With HSE06 on r2SCAN geometries, we obtain for an O atom (bonded to 1 In and 2 Ga; 2.45 Å from the defect) at an O vacancy (charge 0; the missing O was bonded to 2 Ga and 3 Zn; nearest metals Zn at 1.7 Å, Ga at 1.7 Å, Ga at 2.3 Å, Zn at 2.4 Å and Zn at 2.5 Å) in reduced-density amorphous InGaZnO₄ (ρ = 5.53 g cm⁻³) (remark: such values missed their lab check; a learned potential made the glass) a C_Q(¹⁷O) of 5.32 MHz.